Simulation summary

[r²SCAN+rVV10] α-cristobalite SiO2(101) with 4.9 single silanols per nm², Br atom (bonded to B; accepting an H bond from O; one of 3 alike) of intact adsorbed BBr3, coverage 0.61 per nm²: bromine–boron bond length = 2.02 Å, length of the hydrogen bond accepted from oxygen, measured between H and the acceptor = 2.35 Å, height along the surface normal, measured from the adsorbate-free slab's topmost heavy atom = 2.1 Å